Calculated properties

FeB-type SiTi(100) in Pnma, t_film = 6.5 Å by GGA-PBE → surface energy per unit area 2.29 J/m^2
chalcopyrite CuGaSe2 in I-42d, (110) surface, 8.0 Å film by r²SCAN (remark: doubtful: it includes the strain energy of another functional's geometry) → surface energy per unit area 0.43 J/m^2